Computed values

Q: What does DFT-LDA give for Ti-site co-substituted CaTiO3 perovskite (1 Y + 1 Ta, 8-f.u. cell) (stress-free P1 cell, most stable ordering found, pseudocubic frame with a ≤ b ≤ c, single-domain state at 0 K, strain held fixed) (remark: the same calculation in r2SCAN+rVV10 missed its lab check; the cell is polar, so this may be a frozen ferroelectric's response; r2SCAN+rVV10 overestimates undoped CaTiO3's permittivity)?
A: The lowest principal static permittivity is 59.0, the middle principal static permittivity is 98.9 and the highest principal static permittivity is 157.